CsCdCl3 (P4/mmm) by r2SCAN+rVV10 (remark: without LO-TO splitting) → top optical phonon 303 cm⁻¹
KBaNbO4 (#12) by r2SCAN (remark: without LO-TO splitting) → top optical phonon 831 cm⁻¹
Pb2ThO4 (P4/nmm) by r2SCAN+rVV10 (remark: without LO-TO splitting) → top optical phonon 572 cm⁻¹
K2AgAuO4 (#71) by r2SCAN (remark: without LO-TO splitting) → top optical phonon 602 cm⁻¹
Li4BN2(N3) (#123) by r2SCAN+rVV10 (remark: without LO-TO splitting) → top optical phonon 2209 cm⁻¹
Ca2BN2(N3) (#166) by r2SCAN (remark: without LO-TO splitting) → top optical phonon 2203 cm⁻¹
K2CoTe2 (#72) by PBEsol+U (remark: without LO-TO splitting) → top optical phonon 210 cm⁻¹
sulfur dibromide (#9) by r2SCAN+rVV10 (remark: without LO-TO splitting) → top optical phonon 390 cm⁻¹